compound  theory  remark  ΔH‡_298K for a single step [kJ/mol]
gas-phase reaction Mo(NtBu)2(OtBu)2 → Mo(NtBu)2(OH)(OtBu) + Me2C=CH2  ωB97M(2)//ωB97M-V  not checked against measurements  232.1